Computed values

[r2SCAN+rVV10 with HSE06 band edges] I41md NbP(001) on P4/mmm K2PtCl4(001) (remark: this method failed a lab check: a barrier's change between two metals on one substrate): n-type Schottky barrier = 0.436 eV, p-type Schottky barrier = 2.63 eV
[r2SCAN with HSE06 band edges] silicon(110)–Gd3Si5 interface, with interfacial Sr (remark: this method failed a lab check: a barrier's change on adding atoms; 4f levels left out): n-type Schottky barrier = 0.417 eV, p-type Schottky barrier = 0.702 eV
[r2SCAN+rVV10 with HSE06 band edges] Nb21S8(110) (I4/m) on a strontium hydride (001) (Pnma) substrate (remark: this method failed a lab check: a barrier's change between two metals on one substrate): n-type Schottky barrier = 1.09 eV, p-type Schottky barrier = 3.12 eV
[r2SCAN+rVV10 with HSE06 band edges] aluminum(100) (Fm-3m) on a sodium tetrafluoroaluminate (010) (Cmcm) substrate (remark: this method failed a lab check: a barrier's change between two metals on one substrate): n-type Schottky barrier = 3.73 eV, p-type Schottky barrier = 5.56 eV
[r2SCAN+rVV10 with HSE06 band edges] aluminum(111) (Fm-3m) on a niobium pentoxide (100) (C2/c) substrate (remark: this method failed a lab check: a barrier's change between two metals on one substrate): n-type Schottky barrier = 0.249 eV, p-type Schottky barrier = 3.86 eV
[r2SCAN+rVV10 with HSE06 band edges] aluminum(111) (Fm-3m) on a BaAgSb(10-10) (P6_3/mmc) substrate, fit 2 (remark: this method failed a lab check: a barrier's change between two metals on one substrate): n-type Schottky barrier = 0.612 eV, p-type Schottky barrier = -0.258 eV
[r2SCAN+rVV10 with HSE06 band edges] PrCd(110) (Pm-3m) on a magnesium germanide (110) (Fm-3m) substrate (remark: this method failed a lab check: a barrier's change between two metals on one substrate; 4f levels left out): n-type Schottky barrier = 0.114 eV, p-type Schottky barrier = 0.307 eV
[r2SCAN with HSE06 band edges] cadmium sulfide (10-10)–thallium interface (remark: this method failed a lab check: a barrier's change between two contacts on one III–V crystal; this method failed a lab check: a barrier's change between two nitrides or other such compounds on Si or Ge): n-type Schottky barrier = 0.601 eV, p-type Schottky barrier = 1.56 eV
[r2SCAN+rVV10 with HSE06 band edges] yttrium diboride (10-11) (P6/mmm) on a Na2HgO2(110) (I4/mmm) substrate, fit 4 (remark: this method failed a lab check: a barrier's change between two metals on one substrate): n-type Schottky barrier = -0.0834 eV, p-type Schottky barrier = 2.87 eV
[r2SCAN+rVV10 with HSE06 band edges] TaMoN(001) (P4/nmm) on a beryllium sulfide (100) (F-43m) substrate (remark: this method failed a lab check: a barrier's change between two metals on one substrate): n-type Schottky barrier = 1.37 eV, p-type Schottky barrier = 2.71 eV
[r2SCAN+rVV10 with HSE06 band edges] Ni3Sn4(100) (C2/m) on a barium hydride (100) (Pnma) substrate (remark: this method failed a lab check: a barrier's change between two metals on one substrate): n-type Schottky barrier = 1.21 eV, p-type Schottky barrier = 2.68 eV
[r2SCAN+rVV10 with HSE06 band edges] zinc oxide (10−10) (wurtzite structure)–iridium(001) interface: n-type Schottky barrier = 0.483 eV [experimental value: Ir on ZnO: Schottky barrier for electrons = 0.69 eV ((000-1) face, high defect density, remote oxygen plasma cleaned, ideality factor 1.58, I-V)]
[r2SCAN+rVV10 with HSE06 band edges] platinum(100) (Fm-3m) on a RbDyO2(10-11) (R-3m) substrate (remark: this method failed a lab check: a barrier's change between two metals on one substrate; 4f levels left out): n-type Schottky barrier = 2.35 eV, p-type Schottky barrier = 2.69 eV
[r2SCAN+rVV10 with HSE06 band edges] niobium nitride (10-10) (P-6m2) on a cesium hexachloroplumbate(IV) (100) (Fm-3m) substrate (remark: this method failed a lab check: a barrier's change between two metals on one substrate): n-type Schottky barrier = 0.991 eV, p-type Schottky barrier = 1.43 eV
[r2SCAN+rVV10 with HSE06 band edges] yttrium fluoride (111) (β-YF3 structure)–titanium(0001) interface: n-type Schottky barrier = 2.99 eV
[r2SCAN+rVV10 with HSE06 band edges] Fm-3m LaBi(100) on F-43m ZnSe(110) (remark: this method failed a lab check: a barrier's change between two metals on one substrate): n-type Schottky barrier = 0.729 eV, p-type Schottky barrier = 1.61 eV
[r2SCAN with HSE06 band edges] cadmium telluride (110)–cadmium interface (remark: this method failed a lab check: a barrier's change between two contacts on one III–V crystal; this method failed a lab check: a barrier's change between two nitrides or other such compounds on Si or Ge): n-type Schottky barrier = 0.192 eV, p-type Schottky barrier = 1.05 eV [experimental value: Cd on CdTe: Schottky barrier for holes = 1.18 eV]
[r2SCAN+rVV10 with HSE06 band edges] Fm-3m Pd(110) on P-4m2 Ga2AsP(100) [zincblende (110)] (remark: this method failed a lab check: a barrier's change between two metals on one substrate): n-type Schottky barrier = 1.12 eV, p-type Schottky barrier = 0.638 eV
[r2SCAN+rVV10 with HSE06 band edges] potassium(100) (Im-3m) on a NiSi3P4(100) (I-42m) substrate, fit 2 (remark: this method failed a lab check: a barrier's change between two metals on one substrate): n-type Schottky barrier = 0.625 eV, p-type Schottky barrier = 0.288 eV
[r2SCAN+rVV10 with HSE06 band edges] Fm-3m Al(110) on I-42d ZnSnSb2(110), fit 3 (remark: this method failed a lab check: a barrier's change between two metals on one substrate): n-type Schottky barrier = 0.311 eV, p-type Schottky barrier = 0.0507 eV
[r2SCAN+rVV10 with HSE06 band edges] monolayer PdSe2 on NbS2 (remark: this method failed a lab check: a barrier's change between two contacts, against spectra): n-type Schottky barrier = 1.78 eV, p-type Schottky barrier = 0.462 eV
[r2SCAN+rVV10 with HSE06 band edges] Fm-3m TaC(100) on R-3m NaScO2(10-14) (remark: this method failed a lab check: a barrier's change between two metals on one substrate): n-type Schottky barrier = 1.37 eV, p-type Schottky barrier = 4.42 eV
[r2SCAN+rVV10 with HSE06 band edges] aluminum fluoride (11−20) (rhombohedral trifluoride structure)–platinum(001) interface: n-type Schottky barrier = 2.60 eV
[r2SCAN+rVV10 with HSE06 band edges] Pt2B(0001) (P6_3/mmc) on a ScAl3N4(010) (Cm) [wurtzite (11-20)] substrate, fit 2 (remark: this method failed a lab check: a barrier's change between two metals on one substrate): n-type Schottky barrier = 2.72 eV, p-type Schottky barrier = 2.32 eV
[r2SCAN+rVV10 with HSE06 band edges] tantalum pentoxide (110) (B-type pentoxide structure)–iridium(111) interface: n-type Schottky barrier = 2.17 eV
[r2SCAN+rVV10 with HSE06 band edges] monolayer ZrSe2 on Cu(111) (remark: this method failed a lab check: a barrier's change between two contacts, against spectra): n-type Schottky barrier = 0.222 eV, p-type Schottky barrier = 0.820 eV
[r2SCAN+rVV10 with HSE06 band edges] yttrium dodecaboride (110) (Fm-3m) on a zinc sulfide (110) (F-43m) substrate (remark: this method failed a lab check: a barrier's change between two metals on one substrate): n-type Schottky barrier = 0.534 eV, p-type Schottky barrier = 2.87 eV
[r2SCAN+rVV10 with HSE06 band edges] 1L molybdenum diselenide on a nickel(100) electrode (remark: this method failed a lab check: a barrier's change between two contacts, against spectra): n-type Schottky barrier = 0.812 eV, p-type Schottky barrier = 0.994 eV
[r2SCAN+rVV10 with HSE06 band edges] Fm-3m TiN(100) on I4/mmm Pr2O2Te(103) (remark: this method failed a lab check: a barrier's change between two metals on one substrate; 4f levels left out): n-type Schottky barrier = 0.694 eV, p-type Schottky barrier = 1.55 eV
[r2SCAN with HSE06 band edges] indium phosphide (110)–iron interface (remark: this method failed a lab check: a barrier's change between two contacts on one III–V crystal; this method failed a lab check: a barrier's change between two nitrides or other such compounds on Si or Ge): n-type Schottky barrier = 0.295 eV, p-type Schottky barrier = 1.04 eV [experimental value: Fe on InP: Schottky barrier for electrons = 0.55 eV ((110) face, 300 K, n-type, chemically etched surface, I-V)]
[r2SCAN+rVV10 with HSE06 band edges] AuSn(10-11) (P6_3/mmc) on a Ba2OTe(001) (P4/nmm) substrate (remark: this method failed a lab check: a barrier's change between two metals on one substrate): n-type Schottky barrier = 0.963 eV, p-type Schottky barrier = 1.45 eV
[r2SCAN+rVV10 with HSE06 band edges] calcium stannate (001) (orthorhombic perovskite structure)–palladium(111) interface: n-type Schottky barrier = 1.22 eV